With HSE06+SOC, we obtain for InAs1−xPx (x = 0.25)/AlxGa1−xSb (x = 0.75) grown on GaSb(001) a CBM of Al0.75Ga0.25Sb relative to InAs0.75P0.25 of 1.265 eV, a VBM of InAs0.75P0.25 relative to Al0.75Ga0.25Sb of -0.350 eV, a computed band gap of InAs0.75P0.25 of 0.435 eV and a computed band gap of Al0.75Ga0.25Sb of 1.350 eV.
Calculations on an orthorhombic scandium digermanide (010) contact to tetragonal Ca4Sb2O(001) with r2SCAN+rVV10 with HSE06 band edges (remark: this method failed a lab check: a barrier's change between two metals on one substrate) yield an n-type Schottky barrier of 0.63 eV and a p-type Schottky barrier of 0.73 eV.